## tetragonal Ru-Nb-In compound Ru2NbIn (space group P4/mmm)
r²SCAN results
450 nm reflectance: 54 %
550 nm reflectance: 58 %
633 nm reflectance: 57 %
650 nm reflectance: 56 %

## CoRhP (space group P4/nmm)
r²SCAN results
450 nm reflectance: 47 %
550 nm reflectance: 49 %
633 nm reflectance: 48 %
650 nm reflectance: 47 %